Calculated properties

TM run on MoNbSi6W in No. 42 finished: E_f = -0.62 eV/atom
rev-vdW-DF2 run on Zr3S5Te in P3m1 (remark: doubtful: it includes the strain energy of another functional's geometry) finished: E_f = -1.57 eV/atom
PET-OMat-S (machine-learned potential) run on AlAsGaN in No. 17 finished: E_f = -0.37 eV/atom
HSE run on CdAg3 in P-6m2 finished: E_f = -0.04 eV/atom